free-standing (001) slab of polar orthorhombic (Pca21) HfO₂ with 6 cation layers, Ce-doped in the outermost cation plane of the negative polar face, 1 Hf replaced per 1×2 cell of 52 Å², 2 H⁺ per cell added to that face and 2 OH⁻ to the positive face, polar axis c; r2SCAN on r2SCAN+rVV10 geometries (remark: the same calculation in r2SCAN+rVV10 missed its lab check; includes a lasting rearrangement of the host with the dopants in the middle); segregation energy from the film's middle (negative if favorable): -1.009 eV per Ce